Computed values

We ran r2SCAN+rVV10 on an isolated Ag atom on free-standing Stone-Wales-defected graphene (as adsorbed) (remark: the atom heals the defect) and found that its Bader charge on the Ag atom is 0.20 e, its Hirshfeld spin moment of Ag is 0.61 Bohr magnetons, its M$_{tot}$ is 1 Bohr magnetons and its closest Ag–C distance is 2.32 Å.

When Ag migration by the vacancy mechanism in TiAlN2 [I41/amd] (an ordered alloy, on N's site, paired with a vacancy of N) is calculated with r²SCAN, the Bader charge on Ag at the saddle point is -0.97 e, the m_Ag at the TS is 0.0 Bohr magnetons, the relaxation volume ΔV$_{rel}$ at the transition state is 20.5 Å³, the closest Ag-Al contact in the saddle-point configuration is 2.32 Å, the closest Ag-Ti contact in the saddle-point configuration is 2.35 Å and the closest Ag-N contact in the saddle-point configuration is 2.59 Å.